| compound | space group | system | method | work function [eV] |
|---|---|---|---|---|
| LiIrF6 | R-3 | (10-10) surface plane, 4.5-Å-thick slab | DFT-LDA | 7.8 |
| Nb8Rh | I4/mmm | (110) surface plane, 6.8-Å-thick slab | DFT (PBEsol) | 4.7 |
| CaPtGa | P-6m2 | (11-20) surface plane, 6.4-Å-thick slab | DFT (PBEsol) | 3.6 |
| LaNiCuGa | R3m | (11-20) surface plane, 10.5-Å-thick slab | MS-B86bl | 3.4 |